Calculated properties

compound & case & method & remark & result \\
\hline
β-Si3N4(0001) with 6.0 NH2 and 6.0 NH per nm² & etch step (*N)ZrF3 + H2O(g) → *NH + ZrF3(OH)(g) (H2O breaking the last Zr-N back bond; once the site has reacted with 2 HF; Zr in place of the reacting Si atom; the site also has a dative bond to *NH2), 1.50 nm² cell & r²SCAN+rVV10 & - & change in outward dipole moment per cell after the reaction step and removal of any gaseous product, relative to the surface before the step 0.67 e Å \\
α-cristobalite SiO2(101) with 4.9 Si-H per nm² & etch step (*O)3SiH + HF(g) → (*O)2SiHF + *OH (HF breaking the Si-O back bond), lateral cell size: 1.63 nm² & r²SCAN+rVV10 & - & change in outward dipole moment per cell from the initial surface to the adsorbed products 0.03 e Å \\
hydrogen-passivated Si(100)-2×1 surface with one hydrogen atom on each dimer atom & etch step (*Si)2(*SiH)SiF + HF(g) + H2O(g) → (*Si)2SiF2 + *SiH2 + H2O(g) (HF breaking the Si-Si dimer bond, with H2O as the proton's relay; doped with As; As in place of a subsurface Si, two bonds from the site), lateral cell size: 1.18 nm² & r²SCAN+rVV10 & a state is metallic, and so sensitive to the k-mesh; for very heavy doping, and the dopant's effect is uncertain by about 0.1 eV & change in outward dipole moment per cell after the reaction step and removal of any gaseous product, relative to the surface before the step 0.01 e Å \\
H-terminated Ge(110) (one H per surface Ge atom) & etch step (*Ge)(*GeH)2GeH + HBr(g) → (*Ge)(*GeH)GeHBr + *GeH2 (HBr breaking the Ge-Ge chain bond), lateral cell size: 1.36 nm² & r²SCAN+rVV10 & - & dipole change Δμ per cell along the outward surface normal (TS minus starting surface) -0.77 e Å; Hirshfeld atomic charge q(Br) of the reacting atom at the TS -0.34 e; Hirshfeld atomic charge q(H) of the reacting atom at the TS -0.05 e; change in outward dipole moment per cell from the initial surface to the adsorbed products -0.20 e Å \\